Formula & Case & Theory & Remark & Average reaction energy per molecule [eV] \\
\hline
a-HfO2 (6.7 OH/nm²) & full inhibitor layer of benzoic acid (bound by PhCOOH + OH* → C7H5O2* + H2O), 1.19 nm² supercell, coverage of 5.0 molecules/nm² & ωB97M-V//r2SCAN+rVV10 & r2SCAN+rVV10 missed its lab check on layers' densities and losses; one patch of a glass that a learned potential made & -0.74 \\